{"formula": "4H-SiC", "sg": "P63mc", "case": "Co at the Si position (CoSi), 4H polytype, charge 0, spin 1/2, on the hexagonal site of Si, about Cs symmetry, nucleus: Si with 4 C at 1.88 to 1.89 Å, 3.12 Å from the atom with the most spin, mean of 3 alike", "xc": "DFT-HSE06", "remark": "may be spin-contaminated", "atomic spin population (Voronoi partitioning) [electrons]": 0.013, "PAW-sphere s spin population of the atom [electrons]": 0.003, "p-orbital spin population in the atom's PAW sphere [electrons]": 0.006}